DFT results

We ran r2SCAN+rVV10 on the band of the antisymmetric C-H stretch of CH3 bonded to Si (6 modes per cell) at the reacting site before the step O-SiMe3* + SiH2Cl2 → O-SiH2Cl* + SiMe3Cl (earlier: SiMe3(NMe2) binds at O-H and loses NMe2 as HNMe2) on α-cristobalite SiO₂(101) surface with 4.9 single silanol groups per nm² (1.6 nm² surface cell) and found that its average length of the bonds undergoing the stretching vibration is 1.095 angstrom and its Cartesian spring constant between the bonded atoms along the internuclear axis is 30.0 eV/Å².